Calculated properties

Q: What does HISS give for the oxygen vacancy with added NH near the interface of orthorhombic HfO₂(100) on amorphous SiO₂ (0.3 Å into the orthorhombic HfO2 from interface 1) (remark: one site in one model; a nearby site is lower; a lower state of another sort isn't counted; includes a wider rearrangement of the stack; its depth differs with its charge; not checked against measurements)?
A: The Eb (positive if bound) relative to an isolated NH radical at fixed charge +2 is 1.88 eV.